Calculated properties

| formula | system | method | remark | result |
|---|---|---|---|---|
| amorphous Al₂O₃ with 7.2×10¹⁴ OH/cm² | reaction [C4H9O3P]H* + MoOCl4 → [C4H9O3P]MoOCl3* + HCl at a full inhibitor layer of butylphosphonic acid (bound by BuPO3H2 + OH* → PC4H10O3* + H2O; 5.4 per nm²), less one molecule per cell,, 1.11 nm² cell | HSE06-D3(BJ)//r²SCAN+rVV10 | not checked against measurements; one patch of a glass that a learned potential made; the reference layer relaxed to a lower form; the slab has a lower form | ΔETS (vs. separated reactants) 0.33 eV; surface reaction barrier starting from the adsorbed state 1.37 eV |
| amorphous Si3N4 with 4.3 NH2 and 4.3 NH per nm² | reaction [C5H7O2]* + WCl5 → Cl* + [C5H7O2]WCl4 at a full inhibitor layer of acetylacetone (enol) (bound by Hacac + NH2* → C5H7O2* + NH3; 3.4 per nm²), less one molecule per cell,, 1.16 nm² cell | HSE06-D3(BJ)//r²SCAN+rVV10 | not checked against measurements; its edge-sharing tetrahedra may be unusually reactive; one patch of a glass that a learned potential made; the slab has a lower form | ΔETS (vs. separated reactants) 1.99 eV; surface reaction barrier starting from the adsorbed state 3.64 eV; reaction energy with the products still adsorbed, referenced to the separated reactants -0.37 eV; energy of the separated products relative to the separated reactants -0.82 eV |
| bare tungsten(110) | reaction MoCl5 → MoCl4* + Cl* at a full inhibitor layer of acetic acid (bound by AcOH → C2H3O2* + ½ H2; 7.4 per nm²), less one molecule per cell,, 1.48 nm² cell | optB88-vdW//r²SCAN+rVV10 | not checked against measurements; the inhibitors move aside, over an unknown barrier | ΔETS (vs. separated reactants) -0.56 eV; inhibitor-induced shift in transition-state energy (inhibited minus uninhibited surface, each at its best site) 5.43 eV |
| bare ruthenium(0001) | reaction HfCp(NMe2)3 → Hf(C5H5)(NMe2)2* + NMe2* (HfCp(NMe2)3 = (cyclopentadienyl)tris(dimethylamido)hafnium) at a full inhibitor layer of hexanethiol (bound by HexSH → C6H13S* + ½ H2; 5.7 per nm²), 1.57 nm² cell | optB88-vdW//r²SCAN+rVV10 | not checked against measurements; a structure isn't fully relaxed; a surface atom is drawn up, over an unknown barrier; from a constrained structure, not a true saddle; the inhibitors move aside, over an unknown barrier | ΔETS (vs. separated reactants) 6.22 eV; surface reaction barrier starting from the adsorbed state 6.87 eV; inhibitor-induced shift in transition-state energy (inhibited minus uninhibited surface, each at its best site) 7.93 eV |
| dried a-SiO₂ with strained, exposed Si sites and 1.4 free OH/nm² | reaction [C6H5N]H* + MoO2Cl2 → [C6H5N]MoO2Cl* + HCl at a full inhibitor layer of aniline (bound by aniline → C6H6N* + H*; 1.4 per nm²), 1.45 nm² cell | optB88-vdW//r²SCAN+rVV10 | not checked against measurements; one patch of a glass that a learned potential made; the slab has a lower form | ΔETS (vs. separated reactants) 0.39 eV; surface reaction barrier starting from the adsorbed state 1.18 eV; reaction energy with the products still adsorbed, referenced to the separated reactants -0.11 eV; energy of the separated products relative to the separated reactants 0.29 eV |
| bare C54-phase TiSi₂(001) | reaction Hf(NMe2)4 → C8H23HfN4* + H* (by C-H scission; Hf(NMe2)4 = tetrakis(dimethylamido)hafnium) at a full inhibitor layer of butanal (bound by butanal → C4H7O* + H*; 3.8 per nm²), less one molecule per cell,, 1.57 nm² cell | rev-vdW-DF2//r²SCAN+rVV10 | not checked against measurements; the inhibitors move aside, over an unknown barrier; the slab has a lower form | ΔETS (vs. separated reactants) 0.32 eV; surface reaction barrier starting from the adsorbed state 1.22 eV; inhibitor-induced shift in transition-state energy (inhibited minus uninhibited surface, each at its best site) 2.58 eV |
| bare copper(111) | reaction HfCpCl3 → Hf(C5H5)Cl2* + Cl* (HfCpCl3 = trichloro(cyclopentadienyl)hafnium) at a full inhibitor layer of butanethiol (bound by BuSH → C4H9S* + ½ H2; 6.1 per nm²), 1.48 nm² cell | r²SCAN+rVV10 | not checked against measurements; a surface atom is drawn up, over an unknown barrier; from a constrained structure, not a true saddle; its electronic state is in doubt | ΔETS (vs. separated reactants) 3.44 eV; surface reaction barrier starting from the adsorbed state 3.80 eV; inhibitor-induced shift in transition-state energy (inhibited minus uninhibited surface, each at its best site) 4.53 eV |
| bare molybdenum(110) | reaction MoO2(acac)2 → MoO(acac)2* + O* (MoO2(acac)2 = bis(acetylacetonato)dioxomolybdenum) at a full inhibitor layer of aniline (bound by aniline → C6H6N* + ½ H2; 2.6 per nm²), 1.54 nm² cell | rev-vdW-DF2//r²SCAN+rVV10 | not checked against measurements; from a constrained structure, not a true saddle | ΔETS (vs. separated reactants) 0.07 eV; surface reaction barrier starting from the adsorbed state 1.10 eV; inhibitor-induced shift in transition-state energy (inhibited minus uninhibited surface, each at its best site) 5.77 eV |
| clean TiN (100) facet | reaction Mo(PhEt)2 → Mo(PhEt)* + PhEt* (Mo(PhEt)2 = bis(ethylbenzene)molybdenum) at a full inhibitor layer of 3-hexyne (bound by hexyne → C6H9* + ½ H2; 2.8 per nm²), less one molecule per cell,, 1.78 nm² cell | optB88-vdW//r²SCAN+rVV10 | not checked against measurements; a structure isn't fully relaxed; from a constrained structure, not a true saddle; the inhibitors move aside, over an unknown barrier | ΔETS (vs. separated reactants) 0.53 eV; inhibitor-induced shift in transition-state energy (inhibited minus uninhibited surface, each at its best site) 0.69 eV |
| amorphous Ta₂O₅ with 4.7×10¹⁴ OH/cm² | reaction [C2H5O]* + MoCl5 → Cl* + [C2H5O]MoCl4 at a full inhibitor layer of ethanol (bound by EtOH + OH* → C2H5O* + H2O; 4.7 per nm²), less one molecule per cell,, 1.27 nm² cell | optB88-vdW//r²SCAN+rVV10 | not checked against measurements; from a constrained structure, not a true saddle; one patch of a glass that a learned potential made; the slab has a lower form; the top may be a constrained point on the way into the layer | ΔETS (vs. separated reactants) -0.49 eV |
| fluorine-doped silicate glass (SiOF) with 7 at% F (Si₃₆F₈O₆₈ supercell) | reaction Si-F + NH3 → Si-NH2 + HF of one molecule with one Si-F bond, at one 1.58 Å bond picked for a low transition state, with the attacked Si bonded to F at 1.58, O at 1.60, O at 1.61 and O at 1.62 Å, and the leaving F to Si at 1.58 Å, the 2nd of 2 such | r²SCAN+rVV10 | barely checked against measurements; the glass is a bond-switching model; other bonds change too; probably about 0.2 eV too low, to judge by coupled cluster on molecules; the highest of 2 saddles | transition-state energy relative to the gas-phase molecule and pristine glass 0.46 eV; barrier to reaction from the molecule's energetically most favourable state beside the bond 0.99 eV |
| amorphous HfO₂ with 6.7×10¹⁴ OH/cm² | reaction O-H* + HfCp2Me2 → O-Hf(C5H5)Me2* + CpH (HfCp2Me2 = bis(cyclopentadienyl)dimethylhafnium) at a full inhibitor layer of butanethiol (bound by BuSH + OH* → C4H9S* + H2O; 3.3 per nm²), less one molecule per cell,, 1.19 nm² cell | ωB97M-V//r²SCAN+rVV10 | not checked against measurements; one patch of a glass that a learned potential made | ΔETS (vs. separated reactants) 0.32 eV; surface reaction barrier starting from the adsorbed state 1.26 eV; inhibitor-induced shift in transition-state energy (inhibited minus uninhibited surface, each at its best site) 0.27 eV; reaction energy with the products still adsorbed, referenced to the separated reactants -0.87 eV; energy of the separated products relative to the separated reactants -0.45 eV |